DFT results

With AM05, we obtain for Ag12CuIn3 (space group #123) (remark: doubtful: it includes the strain energy of another functional's geometry) a ΔEf of -0.02 eV/atom.
With LAK, we obtain for Ru2BiO6 (space group P-31m) (+3% biaxial strain in the (0001) plane, other dimensions held) a reflectance (589 nm) of 19.27 %, a 589 nm refractive index of 2.365, an extinction coefficient at 589 nm of 0.628, a 193 nm refractive index of 1.822 and an extinction coefficient at 193 nm of 1.576.
With r2SCAN, we obtain for VMnIrNi (space group #47) (remark: doubtful) an atomic volume of 12.8 Å³ per atom.
Calculations on a nanosheet of ScGeBiTe4 (+3% biaxial strain in its plane) with PBEsol (remark: doubtful) yield an IP of 5.80 eV.